DFT-HSE06 gives a P-on-Si substitution (P_Si) in La2SiO4Se (space group Pbcm) an E(+/−) - E_VBM of 2.54 eV and an E_CBM - E(+/−) of 1.21 eV.